Simulation summary

When tetragonal Ca2Zn4Ga3Sn [P-4m2, tetragonal] is calculated with DFT-r2SCAN, the modulus of rigidity is 30.4 GPa, the Young's modulus E is 78.4 GPa, the Poisson ratio (ν) is 0.29, the mass density is 5.61 g cm⁻³, the bulk modulus (K) is 62.1 GPa and the universal elastic anisotropy index is 0.11.